Computed values

[r2SCAN meta-GGA] hexagonal TaSi2 (P6_222), interstitial S (S_i), stablest site, S sits on Si site and the ousted Si moves off-lattice, S surrounded by 3 Si and 4 Ta atoms, host Si shifted off lattice sites: net Bader charge of sulfur = -1.46 e, S Bader volume = 15.9 Å^3
[r2SCAN meta-GGA] cubic Pt (Fm-3m), substitutional S on the Pt site at the maximum of the generalized stacking fault energy (GSFE) curve for 1/6[11-2] slip on the (111) plane: Bader charge on S at the site closest to the fault plane = -0.05 e, nearest-neighbor distance of S on the site nearest the fault plane = 2.263 angstrom, Bader charge of S far from the fault = -0.04 e, distance between S and its closest neighboring atom, far from the fault = 2.247 angstrom, relaxation volume far from the fault = 2.8 Å^3
[r2SCAN meta-GGA] wurtzite AlN (P6_3mc), Ga–S defect pair (Ga_Al–S_N), charge -1, atom: S with 3 Al at 2.21 to 2.24 Å and 1 Ga at 2.44 Å, part of the defect: QTAIM atomic charge of S in the ground state = -1.59 e
[r2SCAN meta-GGA] 2H-MoS2 (P63/mmc), Cl on S's site next to Ta on Mo's site, 2H polytype, at the measured lattice, charge 0: mean Bader charge on 2 S atoms at 4.1 Å from the defect centre = -0.63 e, mean Bader charge on 2 Mo atoms at 4.1 Å from the defect centre = 1.22 e
[r²SCAN on r²SCAN+rVV10 geometries] bare monoclinic ZrO2(-111), S atom (bonded to 6 F) of intact adsorbed SF6, coverage 0.75 per nm²: Q_Bader of S (ground state) = 3.99 e
[r²SCAN on r²SCAN+rVV10 geometries] TaN(100) (cubic, clean, distorted), S atom (in OS; bonded to O, and to Ta of the surface) of reacted SOCl2 (split into OS (on Ta) and 2 × Cl (on Ta)), adsorption density 0.65 nm⁻² (remark: the thin slab distorts; the surface is metastable, as it has a lower form; other products may be lower): Q_Bader of S (ground state) = 0.09 e, Bader atomic charge q(S) in the core-hole final state, hole charge counted = 0.03 e, screening electrons gained by the adsorbate with the core hole (Bader count, which overstates charge transfer) = 0.84
[r²SCAN on r²SCAN+rVV10 geometries] (2×2)-O_fcc/Ir(111) at θ_O = 0.25, S atom (bonded to 4 F, and to Ir of the surface) of intact adsorbed SF4, adsorption density 0.98 nm⁻² (remark: at best metastable, as a reacted form is lower): Q_Bader of S (ground state) = 2.55 e, Bader atomic charge q(S) in the core-hole final state, hole charge counted = 1.82 e, screening electrons gained by the adsorbate with the core hole (Bader count, which overstates charge transfer) = 0.92
[r2SCAN meta-GGA] excess sulfur atom in a-Ti35Si22N43, in one cell, at the highest saddle of the easiest endless path, with nearby atoms N 1.95, Ti 2.35, Ti 2.46, Ti 2.48, Ti 2.50, Ti 2.93 Å away (remark: a learned potential made the glass): Bader effective charge of S = -0.74 e, approximate volume change per added S atom = 11.4 Å^3, shift in the cell's net magnetic moment on S addition = -1.71 μ_B, largest displacement of any host atom (here Ti) = 1.30 angstrom
[r2SCAN meta-GGA] tetragonal MoSi2 (I4/mmm), cleavage fracture on a (001) plane decorated with S_Si substitutional defects, C11b structure, 2.44 S per nm² or 1 per 4 primitive cells of the plane, neutral cell, cut between atomic planes 1.33 Å apart, with Si outermost on both sides, with S in the crystal before cleaving: net Bader charge of sulfur = -0.86 e, minimum S-Mo distance = 2.576 angstrom, length increase ΔL perpendicular to the sheet = 0.01 angstrom
[r2SCAN meta-GGA] TiSi (Pnma), S trapped at a vacancy of Ti, S next to 1 Si and 4 Ti, host Si displaced off the lattice sites: net Bader charge of sulfur = -1.32 e, S Bader volume = 19.2 Å^3